vdW-DF-cx gives Al2AsSb [P-4m2] a min. optical phonon freq. at Γ (imag. as negative) of 75.40 cm⁻¹.
DFT (PBE) gives B1 InAs a c$_{44}$ of 15.28 GPa, a polycrystalline Poisson's ratio ν (Hill average) of 0.321, a longitudinal sound velocity v$_{l}$ (polycrystalline) of 3.792 km/s, a polycrystalline transverse sound velocity of 1.946 km/s and a Debye characteristic temperature from elastic data of 225.7 K. Experimentally, InAs (F-43m) has a Poisson's ratio of 0.3, a longitudinal speed of sound of 4.2 km/s and a transverse speed of sound of 2.35 km/s. Experimentally, InAs (sphalerite, F-43m) has a Debye temperature of 249 K.
PET-MAD-S 1.6 (machine-learned potential) gives In2AsSb [P4/mmm] a formation energy of -0.06 eV atom⁻¹.
HSE06@PBE predicts that alpha-cristobalite-like CO$_{2}$ [P4$_{1}$2$_{1}$2] has a computed direct gap E$_{g}$,dir of 9.216 eV.
DFT (PBEsol) gives ScNbH2 [Pmmm] (+0.8% uniaxial strain along [100]) a computed band gap E$_{g}$ of 0.00 eV.
DFT (PBEsol) predicts that InAl2N3 [P3m1] (-3% biaxial strain in the (0001) plane) has a perpendicular strain ε$_{⊥}$ along the (0001) normal of 1.404 %.
PBE+D3(BJ) predicts that trigonal ordered AlSe$_{0.75}$S$_{0.25}$ [P3m1] has a m$_{e}$* of 0.48 m_0.
PET-OMat-S (machine-learned potential) predicts that Ru3Te5Se [Cm] (remark: without LO-TO splitting) has a top zone-centre optical mode of 236 cm⁻¹.